Computed values

reaction C2F3I(g) → CF2CI(g) + F(g), parent molecule: trifluoroiodoethylene
functional: ωB97M-V//ωB97X-D3(BJ)
remark: not checked against measurements
ΔE_diss(0 K): 4.96 eV

gas-phase dissociation B(SiMe3)Cl2 → BCl2 + SiMe3
functional: B2GP-PLYP-D3(BJ)//ωB97X-D3(BJ)
remark: not checked against measurements
ΔE_diss(0 K): 3.80 eV